DFT results

Calculations on Fr5OsO6 (C2/m) with HSE06 yield a theoretical least direct gap of 1.32 eV. Calculations on YPtZn (Pnma) with r²SCAN yield a volume of 19 Å³/atom. Calculations on KMnICl2 (P2_1/m) with r²SCAN+U+rVV10 yield an electron density of states mass of 6.0 m_e, an effective density of conduction states at 300 K of 3.7e+20 per cm³, a distance to the next conduction band of its spin of 0.01 eV, a hole mass of 5.1 m_e, a hole density of states mass of 4.7 m_e and an effective density of valence states at 300 K of 2.5e+20 per cm³. Calculations on CuWO4 (P-1) with r²SCAN+U yield a mean Bader basin volume (Cu) of 9.5 Å³, a mean Bader basin volume (W) of 9.3 Å³ and a mean Bader basin volume (O) of 13.5 Å³. Calculations on Mn3Pd4Ge (I4/mmm) with r²SCAN yield a field gradient Vzz (Pd) of -4.64 ×10²¹ V/m², a field gradient's asymmetry (Pd) of 0.78, a quadrupole coupling size (Pd) of 74.0 MHz, a highest NQR line (Pd) of 20.3 MHz, a field gradient Vzz (Ge) of 0.93 ×10²¹ V/m² and a field gradient's asymmetry (Ge) of 0.00. Calculations on the 99Ru Mössbauer spectrum of ScTiRu2 (P4/mmm) with r²SCAN yield an isomer shift against Ru metal (Ru) of -0.04 mm/s, a quadrupole coupling (Ru) of 0.03 mm/s, a field gradient Vzz (Ru) of 0.44 ×10²¹ V/m² and a field gradient's asymmetry (Ru) of 0.00. With r²SCAN, we obtain for Zr3Mn2Al (P4/mmm) a permittivity at 633 nm (ε1) of -5.4 and a permittivity at 633 nm (ε2) of 25. With r²SCAN+rVV10, we obtain for CrPSe3S (C2/m) a gap slope with pressure of -47.2 meV/GPa, a theoretical gap slope with log volume of 1.08 eV, a theoretical least direct gap slope with log volume of 1.08 eV, a log moment slope with log volume of 0.13 and a hydrostatic bulk modulus of 22.8 GPa. Calculations on HgSnGeO5 (C2/c) with r²SCAN yield a volume of 13 Å³/atom. Calculations on Mg4CdTe5 (P3m1) with r²SCAN+rVV10 yield a bulk over shear modulus of 3.07, a longitudinal sound speed of 3.67 km/s, a transverse sound speed of 1.75 km/s, a mean sound speed of 1.97 km/s, a Debye temperature of 181 K and a minimum lattice thermal conductivity of 0.38 W/(m K). With r²SCAN, we obtain for CoPd5Te (P4/mmm) a states at the Fermi level per eV per atom of its element (Co 3d) of 0.22, a states at the Fermi level per eV per atom of its element (Pd 4d) of 0.26, a states at the Fermi level per eV per atom of its element (Te 5s) of 0.026 and a states at the Fermi level per eV per atom of its element (Te 5p) of 0.47. Calculations on Sc4Ru2PdCu (R-3m) with r²SCAN yield a quadrupole coupling size (Pd) of 7.53 MHz, a highest NQR line (Pd) of 2.26 MHz, a field gradient Vzz (Cu) of 0.12 ×10²¹ V/m², a field gradient's asymmetry (Cu) of 0.00, a quadrupole coupling size (Cu) of 0.650 MHz and a highest NQR line (Cu) of 0.325 MHz. With r²SCAN+rVV10, we obtain for Sr2LaSe3 (P-3m1) an energy of formation of -2.3 eV/atom. Calculations on LuZnSn2 (P4/nmm) with r²SCAN yield a volume of 22 Å³/atom. Calculations on TlI3 (Pnma) with r²SCAN+rVV10 yield a mean Bader charge (Tl) of 0.65 e and a mean Bader charge (I) of -0.22 e. Calculations on Ta2O5 (C2/m) with r²SCAN+rVV10 yield a hole mass (along c) of 1.2 m_e, a hole mass (along b) of 2.5 m_e and a hole mass (along a) of 32 m_e. Calculations on Ca3PdGe3 (Cmcm) with r²SCAN yield an elastic constant (C44) of 41.1 GPa, an elastic constant (C55) of 49.9 GPa and an elastic constant (C66) of 29.8 GPa. With r²SCAN, we obtain for Sr2Rh4GaAs3 (P-4m2) a reflectance (450 nm) of 46 %, a reflectance (550 nm) of 53 %, a reflectance (633 nm) of 54 % and a reflectance (650 nm) of 55 %. With r²SCAN, we obtain for Ho3Cu4Sn4 (Immm) a density of 9.13 g/cm³. With r²SCAN+rVV10, we obtain for C16H22Ce2O14P4 (P-1) an elastic constant (C45) of -2.9 GPa, an elastic constant (C46) of -1.1 GPa and an elastic constant (C56) of -1.6 GPa. With r²SCAN, we obtain for Zr2Pd3 (Cmcm) a bulk modulus of 152 GPa. Calculations on K3Ce2EuO6 (C2/m) with r²SCAN+U yield a resistivity times mean free path along worst axis of 432 ×10⁻¹⁶ Ω m² and a spin polarisation of current of 100 %. Calculations on Hf2NbMn8Al (P3m1) with r²SCAN yield a quadrupole coupling size (Al) of 3.16 MHz and a highest NQR line (Al) of 0.841 MHz. Calculations on TaFe4Al3 (P4/mmm) with r²SCAN yield a bulk modulus of 152 GPa.